Simulation summary

- rutile TiO2 (P42/mnm), W on Ti's site, charge +1, spin 1/2, about D2h symmetry, nucleus: Ti with 6 O at 1.93 to 1.99 Å, 2.98 Å from the atom with the most spin, mean of 2 alike: PBEsol on HSE06 geometries (remark: hardly checked against measurements for such a metal) ⁴⁷Ti Fermi contact term a$_{iso}$ -4.40 MHz, axial component of the ⁴⁷Ti hyperfine tensor, (A∥ − a$_{iso}$)/2 -1.09 MHz